Crystal & Space group & Case & Functional & Result \\
\hline
Pd4CoNi & P4/nmm & - & PBEsol+DMFT & largest paramagnetic-state d-shell local moment at long times 1.886 Bohr magnetons; largest equal-time local magnetic moment of any d shell 2.021 Bohr magnetons \\
WFe$_{3}$ & Cmcm & - & PBEsol+DMFT & largest paramagnetic-state d-shell local moment at long times 2.117 Bohr magnetons; largest equal-time local magnetic moment of any d shell 2.519 Bohr magnetons \\
Cu2AlFeS4 & I-4 & - & PBEsol+DMFT & largest paramagnetic-state d-shell local moment at long times 3.182 Bohr magnetons; largest equal-time local magnetic moment of any d shell 3.290 Bohr magnetons \\
CaCoAuSi2 & I-4m2 & - & PBEsol+DMFT & largest paramagnetic-state d-shell local moment at long times 0.601 Bohr magnetons; largest equal-time local magnetic moment of any d shell 1.456 Bohr magnetons; mass enhancement m*/m 1.860 \\
La2Ni2SnSiN2 & P4mm & 1 + 1 superlattice & PBEsol+DMFT & largest paramagnetic-state d-shell local moment at long times 0.071 Bohr magnetons; largest equal-time local magnetic moment of any d shell 0.969 Bohr magnetons; mass enhancement m*/m 1.184 \\
FeCoNi$_{3}$ & R3m & - & PBEsol+DMFT & largest paramagnetic-state d-shell local moment at long times 1.798 Bohr magnetons; largest equal-time local magnetic moment of any d shell 2.375 Bohr magnetons \\
rhombohedral LaCuO$_{3}$ & - & - & PBEsol+DMFT & largest paramagnetic-state d-shell local moment at long times 0.107 Bohr magnetons; largest equal-time local magnetic moment of any d shell 0.942 Bohr magnetons; mass enhancement m*/m 1.319 \\
HfVNi2Ge2 & Pmm2 & 2 + 2 superlattice & PBEsol+DMFT & largest paramagnetic-state d-shell local moment at long times 0.957 Bohr magnetons; largest equal-time local magnetic moment of any d shell 2.187 Bohr magnetons; mass enhancement m*/m 1.608 \\
Ti2PSe2 & - & sheet & PBEsol+DMFT & largest paramagnetic-state d-shell local moment at long times 0.099 Bohr magnetons; largest equal-time local magnetic moment of any d shell 1.546 Bohr magnetons; mass enhancement m*/m 1.127 \\
Ti$_{4}$CrWAl$_{2}$Ga$_{2}$ & P2/m & superlattice with a 2 + 2 repeat & PBEsol+DMFT & largest paramagnetic-state d-shell local moment at long times 3.669 Bohr magnetons; largest equal-time local magnetic moment of any d shell 3.882 Bohr magnetons \\
Lu$_{2}$NbVCo$_{8}$ & P-4m2 & superlattice with a 1 + 1 repeat & PBEsol+DMFT & largest paramagnetic-state d-shell local moment at long times 0.860 Bohr magnetons; largest equal-time local magnetic moment of any d shell 2.174 Bohr magnetons; mass enhancement m*/m 1.536 \\
CrRu2ZnGa & Pmmn & 2 + 2 superlattice & PBEsol+DMFT & largest paramagnetic-state d-shell local moment at long times 1.181 Bohr magnetons; largest equal-time local magnetic moment of any d shell 2.344 Bohr magnetons; mass enhancement m*/m 2.041 \\
ordered Ta$_{0.5}$Nb$_{0.5}$Co$_{4}$Cu & P-4m2 & superlattice with a 1 + 1 repeat & PBEsol+DMFT & largest paramagnetic-state d-shell local moment at long times 0.436 Bohr magnetons; largest equal-time local magnetic moment of any d shell 1.757 Bohr magnetons; mass enhancement m*/m 1.717 \\
Hf$_{2}$CrZn & P4/mmm & - & PBEsol+DMFT & largest paramagnetic-state d-shell local moment at long times 0.650 Bohr magnetons; largest equal-time local magnetic moment of any d shell 2.015 Bohr magnetons; mass enhancement m*/m 1.336 \\
A15 Mo$_{3}$Sn & - & - & PBEsol+DMFT & largest paramagnetic-state d-shell local moment at long times 0.104 Bohr magnetons; largest equal-time local magnetic moment of any d shell 1.768 Bohr magnetons; mass enhancement m*/m 1.119 \\
Co$_{5}$Cu & P-6m2 & - & PBEsol+DMFT & largest paramagnetic-state d-shell local moment at long times 0.746 Bohr magnetons; largest equal-time local magnetic moment of any d shell 1.597 Bohr magnetons; mass enhancement m*/m 2.037 \\